Simulation summary

r2SCAN gives Na2Ag2TiSe4 (C222) a density ρ of 4.368 g cm⁻³, an avg. NN distance rNN of 2.634 angstrom, an a-axis length of 5.974 angstrom, a lattice constant b of 13.16 angstrom, a cell parameter along the c axis of 6.048 angstrom and an average nearest-neighbor distance at the 18-coordinate Na site of 3.797 angstrom. r2SCAN gives ordered BeCdS0.5Te1.5 (Pmm2) a density ρ of 5.238 g cm⁻³, an avg. NN distance rNN of 2.515 angstrom, an a-axis length of 4.107 angstrom, a lattice constant b of 4.175 angstrom, a cell parameter along the c axis of 12.16 angstrom and an average nearest-neighbor distance at the 4-coordinate Cd site of 2.729 angstrom. r2SCAN predicts that LaNiRuSn2 (I-4m2) has a density ρ of 8.244 g cm⁻³, an avg. NN distance rNN of 2.740 angstrom, an a-axis length of 4.377 angstrom, a cell parameter along the c axis of 11.27 angstrom and an average nearest-neighbor distance at the 4-coordinate Sn site of 2.568 angstrom. r2SCAN gives Fe2InB2 (Cmmm) (remark: not the ground state) a density ρ of 7.946 g cm⁻³, an avg. NN distance rNN of 2.057 angstrom, an a-axis length of 2.952 angstrom, a lattice constant b of 12.06 angstrom, a cell parameter along the c axis of 2.914 angstrom and an average nearest-neighbor distance at the 2-coordinate In site of 2.555 angstrom.